DFT results

With DFT-r2SCAN, we obtain for KCu3O4 [Cmmm, No. 65] a largest atom-resolved magnetic moment of 0.31 μ_B, a magnetisation μ_0M of 0.00 T and a spin polarization ratio at the Fermi energy (absolute value) of 0.00 %.
Calculations on MnRu6Si5 [P-3m1, No. 164] with DFT-r2SCAN yield a largest atom-resolved magnetic moment of 3.58 μ_B, a magnetisation μ_0M of 0.31 T, a spin polarization ratio at the Fermi energy (absolute value) of 33 % and a magnetic energy difference ΔE = E_other − E_FM (lowest-energy other order) of 18 meV per magnetic atom.
With DFT-r2SCAN, we obtain for K2MnAs2 [Ibam, No. 72] a largest atom-resolved magnetic moment of 3.39 μ_B, a magnetisation μ_0M of 0.23 T, a spin polarization ratio at the Fermi energy (absolute value) of 100 % and a magnetic energy difference ΔE = E_other − E_FM (lowest-energy other order) of 7 meV per magnetic atom.
With DFT-r2SCAN, we obtain for Cs4RhO5 [I4, No. 79] (remark: the magnetic order is undecided) a largest atom-resolved magnetic moment of 1.12 μ_B, a magnetisation μ_0M of 0.15 T and a magnetic energy difference ΔE = E_other − E_FM (lowest-energy other order) of -3 meV per magnetic atom.
With DFT-r2SCAN, we obtain for Ag2IrO4 [C2/m, No. 12] (remark: the magnetic order is undecided) a largest atom-resolved magnetic moment of 0.32 μ_B, a magnetisation μ_0M of 0.11 T, a spin polarization ratio at the Fermi energy (absolute value) of 57 % and a magnetic energy difference ΔE = E_other − E_FM (lowest-energy other order) of 2 meV per magnetic atom.
With r2SCAN+rVV10, we obtain for Bi11In20OsSe48 [P1, No. 1] (remark: the magnetic order is undecided) a largest atom-resolved magnetic moment of 0.52 μ_B, a magnetisation μ_0M of 0.00 T and a magnetic energy difference ΔE = E_other − E_FM (lowest-energy other order) of -1 meV per magnetic atom.
With DFT-r2SCAN, we obtain for YFe [Cmcm] a largest atom-resolved magnetic moment of 2.69 μ_B, a magnetisation μ_0M of 0.00 T, a spin polarization ratio at the Fermi energy (absolute value) of 0.00 % and a magnetic energy difference ΔE = E_other − E_FM (lowest-energy other order) of -66 meV per magnetic atom.
With r2SCAN+rVV10, we obtain for Mn2TaSe6 [R-3, No. 148] a largest atom-resolved magnetic moment of 3.58 μ_B, a magnetisation μ_0M of 0.41 T, a spin polarization ratio at the Fermi energy (absolute value) of 100 % and a magnetic energy difference ΔE = E_other − E_FM (lowest-energy other order) of 14 meV per magnetic atom.
Calculations on CuB2O4 [I-42d, No. 122] with DFT-r2SCAN (remark: the magnetic order is undecided) yield a largest atom-resolved magnetic moment of 0.70 μ_B, a magnetisation μ_0M of 0.13 T and a magnetic energy difference ΔE = E_other − E_FM (lowest-energy other order) of -4 meV per magnetic atom.
With r2SCAN+U, we obtain for ZnFeTi(PO4)3 [R3c] a largest atom-resolved magnetic moment of 4.00 μ_B, a magnetisation μ_0M of 0.00 T and a magnetic energy difference ΔE = E_other − E_FM (lowest-energy other order) of -17 meV per magnetic atom.
Calculations on L12 TiZn3 [Pm-3m] with DFT-r2SCAN yield a largest atom-resolved magnetic moment of 0.70 μ_B, a magnetisation μ_0M of 0.00 T, a spin polarization ratio at the Fermi energy (absolute value) of 0.00 % and a magnetic energy difference ΔE = E_other − E_FM (lowest-energy other order) of -26 meV per magnetic atom.
Calculations on CoIn7Ga8Al16O48 [C2] with DFT-r2SCAN (remark: the magnetic order is undecided) yield a largest atom-resolved magnetic moment of 2.97 μ_B, a magnetisation μ_0M of 0.05 T and a magnetic energy difference ΔE = E_other − E_FM (lowest-energy other order) of 0.0 meV per magnetic atom.